Simulation summary

| Crystal | Symmetry | Theory | Result |
|---|---|---|---|
| orthorhombic CaMgPt | Pnma | r²SCAN | mass density 6.64 g/cm^3; decomposition energy ΔE_d (compound minus competing phases) -48 meV per atom; cohesive energy E_c 4.03 eV/atom; D(E_F) 0.34 per eV per atom |
| LiCdAsS3 | Cc | an optimally tuned hybrid (PBE-based, with a spin-orbit correction) | theoretical E_g^dir − E_g (optimally tuned hybrid) 0.07 eV |
| WO2Br2 | Cc | HSE06 | theoretical E_g 2.1 eV |
| monoclinic lead carbodiimide | C2/m | DD-RSH-CAM with spin-orbit coupling | theoretical bandgap difference (lowest direct − fundamental, DD-RSH-CAM) 0.20 eV |